First-principles data

[HSE06] wurtzite GaN (P63mc), Cd on Ga's site next to interstitial F, charge -1, spin 1/2, about C1 symmetry, nucleus: N with 3 Ga at 1.88 to 2.02 Å and 1 Cd at 2.52 Å, with the most spin: isotropic part of the nitrogen-14 hyperfine tensor = 25.6 MHz, ¹⁴N anisotropic hyperfine constant b (A∥ = a + 2b) = 35.4 MHz, ¹⁴N nuclear quadrupole coupling constant = 4.66 MHz, quadrupole asymmetry parameter = 0.17, atomic spin population (Voronoi partitioning) = 0.750 electrons, atomic s spin population ρs (PAW sphere) = 0.019 electrons
[PBEsol ΔSCF on HSE06 geometries] amorphous SiO2 with an orthorhombic Hf0.5Zr0.5O2(100) overlayer, Si atom (bonded to 3 O at 1.74 to 1.93 Å; 3.2 Å from the defect's centre; 1.1 Å into the amorphous SiO2 from the interface) at an O vacancy with 2 La in place of Hf and Zr beside it (charge -2; 0.8 Å into the orthorhombic Hf0.5Zr0.5O2 from the interface) in a stack (remark: atoms' shifts narrowly missed their lab check; one small model of the interface; the alloy is an ordered stand-in; the frozen core made Si's shifts 12% too large in test molecules): XPS binding-energy shift of Si 2p from the same atom's defect-free value = -2.06 eV, initial-state term of ΔEB(Si 2p) relative to the same atom in the defect-free model = -1.80 eV, final-state component of the Si 2p CLS vs. the same atom in the defect-free cell = -0.26 eV
[r2SCAN] Sn atom occupying an Pd site in amorphous Pd80Si20, mean over sites (remark: not checked against measurements; a learned potential made the glass; sites were chosen for an easy hop of the host's atom): migration barrier into a neighboring Pd vacancy = 0.18 eV
[r2SCAN] interstitial F at the Si-terminated NiSi2(111)/Si-terminated 3C-SiC(111) coincidence interface, most stable site, one solute atom per 1.13 nm², matched at 9:13 surface cells, rotated by 13.9°, SiC strained by 2.9% and 2.9% (remark: an idealized interface, with no sites tried inside the SiC): solute-to-nearest-Si distance for the F solute = 1.60 angstrom, Bader charge on the F solute atom = -0.93 e, site volume of the F solute from Voronoi tessellation = 15.4 Å^3
[HSE06-D3(BJ)] α-cristobalite SiO2(101) with a single-silanol density of 4.9 nm⁻², band of the O-H stretch of weakly hydrogen-bonded OH bonded to Si (the lower in wavenumber of 2 such; 2 modes per cell) at the reacting site before the step O-H* + SiMe3(NMe2) → O-SiMe3* + HNMe2, 1.6 nm² cell (remark: such values missed their lab check in r2SCAN+rVV10): intensity-weighted average harmonic wavenumber = 3777 cm^-1
[rev-vdW-DF2] the reaction CH3N(CH3)CH2CH2N* → CH3N(CH2)CH2CH2N* + H* on Al-terminated Ni2Al3(10-11) (remark: not checked against measurements): reaction energy for separately adsorbed reactants and products = -0.57 eV
[r²SCAN+rVV10//rev-vdW-DF2] the reaction cyclo[CH2CH2CH2CH2CH2CH2CH2CH2]* → cyclo[CH2CH2CH2CH2CH2CH2CH2CH]* + H* on Al/Cu-terminated θ-CuAl2(101) (remark: the same calculation in rev-vdW-DF2 missed its lab check): activation energy from the adsorbed reactant = 1.45 eV, transition-state level on the energy profile, with the gas-phase reactant as zero = 0.95 eV
[r²SCAN-D4//ωB97X-D3(BJ)] gas-phase dissociative electron attachment e⁻ + ScCl3(NMe3) → ScCl2(NMe3) + Cl⁻ (remark: not checked against measurements): 0 K thermochemical threshold energy = 1.87 eV
[r²SCAN molecular dynamics] F-terminated Si(100)-(2×1) (one F per dimer atom), one impact of a neutral 50 eV Ar atom, incident along the normal, on a line that passes 1.28 Å from F 1.5 Å above the top and 1.26 Å from Si at the top, slab at 0 K, depths below the host's highest atom, negative above it (remark: one trajectory, not a mean): nearest-neighbor distance dNN of the projectile at 27.9 fs = 1.96 angstrom, nearest-neighbor distance dNN of the projectile at 33.6 fs = 1.57 angstrom, nearest-neighbor distance dNN of the projectile at 34.9 fs = 1.55 angstrom, nearest-neighbor distance dNN of the projectile at 70.4 fs = 2.37 angstrom, nearest-neighbor distance dNN of the projectile at 159 fs = 2.80 angstrom, nearest-neighbor distance dNN of the projectile at 258 fs = 2.54 angstrom
[r²SCAN+rVV10] single Co adatom on Al(111) with 0.25 ML Ir substituted into the top layer (remark: a lower site may have been missed; the adatom is metastable, as it's lower once it enters or rearranges the surface; the added element's arrangement is assumed): energy change on exchange with a surface atom = -2.240 eV
[HSE06] AlN, pair made of a zinc-on-aluminum substitution and a hydrogen interstitial defect (Zn_Al–H_i), charge +1, spin 1/2, about Cs symmetry, nucleus: H with 1 N at 1.01 Å and 1 Zn at 1.85 Å, part of the defect, 2.64 Å from the atom with the most spin: ¹H isotropic hyperfine coupling constant = 2.50 MHz, ¹H dipolar hyperfine coupling T (A∥ = a_iso + 2T) = 1.77 MHz, atomic spin population (Voronoi partitioning) = -0.004 electrons, atomic s spin population ρs (PAW sphere) = 0.001 electrons, PAW-sphere p spin population of the atom = -0.001 electrons
[r2SCAN] In2O3 (Ia-3) at a substitutional Se doping level of 1.9×10²¹/cm³ (4.17% of O positions), periodic array of neutral dopants, at the undoped r2SCAN lattice, no spin-orbit coupling (remark: the same calculation in HSE06 missed its lab check; other states lie between the host-like edges): calculated doping-induced change in the separation of the host-like conduction and valence band edges = 0.224 eV
[PBE0-D3(BJ)//ωB97X-D3(BJ)] gas-phase dissociative ionization e⁻ + Mg(iPr)2 → Mg(iPr)⁺ + iPr + 2 e⁻ (remark: not checked against measurements): 0 K thermochemical threshold energy = 8.22 eV
[r2SCAN] threefold-coordinated Si atom with one dangling bond and three Si neighbours, near the interface between HfO2 and Si(001), 0.7 Å into the Si from interface 2, the lower (001) face of Si against HfO2, total charge 0, reaction: Si• + H2S → Si-SH + H (remark: one path at one site in one model; a route with other bond changes is lower; the released atom ends up bonded, not free; the reactants have a lower arrangement; only H's modes are counted; not checked against measurements): ΔE_ZPE‡ (forward, H) = -0.093 eV, ΔE_ZPE‡ (forward, D) = -0.065 eV, zero-point energy correction to the reverse barrier for hydrogen = -0.073 eV, zero-point energy correction to the reverse barrier for deuterium = -0.051 eV, ZPE(final state) − ZPE(initial state), H isotope = -0.020 eV, ZPE correction to the reaction energy (D) = -0.014 eV
[r²SCAN+rVV10] a-Al2SiO5, reaction Al-O + HBr → Al-Br + H-O of one molecule with one Al-O bond, at one 1.81 Å bond picked as typical, with the attacked Al bonded to 4 O, and the leaving O to 3 Al at angles of 110° and 115° to the bond (remark: a learned potential made the glass; other bonds change too; the attacked bond doesn't fully break; the search may have missed a lower form): zero-point energy correction to the reaction energy (relative to the free gas and the empty glass) = 0.15 eV
[r2SCAN] cubic InP (F-43m), Ni interstitial at the P-core 30° Shockley partial dislocation, Burgers vector 1/6⟨112⟩, line along ⟨110⟩, glide plane (111), core structure: glide set, with its core atoms paired along the line, one defect per 16.7 Å of line: d_min(Ni–X) in bulk, X = any neighboring atom, charge state +1 = 2.27 angstrom, net charge on the nickel atom from Löwdin population analysis, for the bulk defect with total charge +1 = 0.66 e, Hirshfeld moment on the Ni atom in the bulk crystal (q = +1) = 0.64 Bohr magnetons